We ran DFT (r2SCAN) on the (001) facet of AlGaIrCa (space group C2/m, no. 12) (thickness t = 7.1 Å) and found that its surface energy is 1.08 J/m². We ran hybrid DFT (HSE06) on Mo4W2C5Si (space group P3m1, no. 156) and found that its energy of formation is -0.12 eV per atom. When a neutral Al antisite on the Ga site in AlGa4Co (space group I4/mcm, no. 140) (24-atom supercell) is calculated with DFT (r2SCAN), the mean outward shift of the defect site's first shell of neighbours is -0.003 Å and the largest shift of a host atom is 0.033 Å. When Cu8Sn3 (space group C2/m) is calculated with PET-OMat-S (machine-learned potential), the energy of formation is 0.05 eV per atom.